When La1 Mg2 Sc1 in P4/mmm is calculated with r2SCAN, the interband ε2 (0.5 eV) is 55, the interband ε2 (0.75 eV) is 44, the interband ε2 (1 eV) is 39, the interband ε2 (1.25 eV) is 27, the interband ε2 (1.5 eV) is 24 and the interband ε2 (2 eV) is 18.
When ZrRhAu$_{2}$ in I$\bar{4}$m2 is calculated with r2SCAN, the interband ε2 (3 eV) is 19 and the interband ε2 (5 eV) is 9.8.
When Sr$_{3}$In$_{2}$Sn in Cmmm is calculated with r2SCAN, the interband ε2 (0.5 eV) is 47, the interband ε2 (0.75 eV) is 67, the interband ε2 (1 eV) is 41, the interband ε2 (1.25 eV) is 24, the interband ε2 (1.5 eV) is 19 and the interband ε2 (2 eV) is 9.8.
When Mg$_{4}$Au$_{2}$In in R$\bar{3}$m is calculated with r2SCAN, the interband ε2 (0.5 eV) is 76, the interband ε2 (0.75 eV) is 58, the interband ε2 (1 eV) is 43, the interband ε2 (1.25 eV) is 30, the interband ε2 (1.5 eV) is 24 and the interband ε2 (2 eV) is 25.
When Sr$_{4}$CuIn$_{3}$ in Pmm2 is calculated with r2SCAN, the interband ε2 (3 eV) is 6.8 and the interband ε2 (5 eV) is 4.0.
When Ag4Te3S8 in R-3m is calculated with r2SCAN, the interband ε2 (3 eV) is 18 and the interband ε2 (5 eV) is 6.5.
When Hf$_{2}$WAl in P4/mmm is calculated with r2SCAN, the interband ε2 (3 eV) is 25 and the interband ε2 (5 eV) is 12.
When YRh$_{2}$B in Cmcm is calculated with r2SCAN, the interband ε2 (3 eV) is 15 and the interband ε2 (5 eV) is 7.9.
We ran r2SCAN on MoNiPd$_{4}$ in P2/m and found that its interband ε2 (0.5 eV) is 132, its interband ε2 (0.75 eV) is 93, its interband ε2 (1 eV) is 62, its interband ε2 (1.25 eV) is 48, its interband ε2 (1.5 eV) is 43 and its interband ε2 (2 eV) is 31.
We ran r2SCAN on Ba$_{4}$Re$_{6}$O$_{19}$ in I23 and found that its interband ε2 (0.5 eV) is 36, its interband ε2 (0.75 eV) is 19, its interband ε2 (1 eV) is 7.7, its interband ε2 (1.25 eV) is 3.6, its interband ε2 (1.5 eV) is 5.2 and its interband ε2 (2 eV) is 3.4.
We ran r2SCAN on Y$_{6}$SnS$_{5}$ in C2/m and found that its interband ε2 (3 eV) is 6.5 and its interband ε2 (5 eV) is 4.5.
When La$_{6}$SeBr$_{8}$ in R$\bar{3}$ is calculated with r2SCAN+rVV10, the interband ε2 (3 eV) is 3.0 and the interband ε2 (5 eV) is 0.64.
When MnNi$_{4}$Zn$_{3}$ in R$\bar{3}$m is calculated with r2SCAN, the interband ε2 (0.5 eV) is 38, the interband ε2 (0.75 eV) is 23, the interband ε2 (1 eV) is 17, the interband ε2 (1.25 eV) is 17, the interband ε2 (1.5 eV) is 18 and the interband ε2 (2 eV) is 16.
We ran r2SCAN on Sc$_{4}$Rh$_{5}$Al in P4/mmm and found that its interband ε2 (3 eV) is 7.2 and its interband ε2 (5 eV) is 14.
When Ba$_{2}$PtCuAl$_{4}$ in Amm2 is calculated with r2SCAN, the interband ε2 (3 eV) is 8.9 and the interband ε2 (5 eV) is 5.5.
When Ru$_{6}$CuP$_{4}$ in P$\bar{6}$m2 is calculated with r2SCAN, the interband ε2 (0.5 eV) is 73, the interband ε2 (0.75 eV) is 52, the interband ε2 (1 eV) is 40, the interband ε2 (1.25 eV) is 33, the interband ε2 (1.5 eV) is 27 and the interband ε2 (2 eV) is 26.